Compound & Space group & Case & Functional & Change in total magnetization of the cell upon insertion of one P atom [Bohr magnetons] \\
\hline
BaNi$_{12}$B$_6$ & No. 166 & interstitial P (P$_{i}$) & DFT (r2SCAN) & 0.00 \\
Sr4Ti3O10 & I4/mmm & interstitial P & DFT (r2SCAN) & 1 \\
Zr3Al3C & Fd-3m & interstitial P & DFT (r2SCAN) & 0.00 \\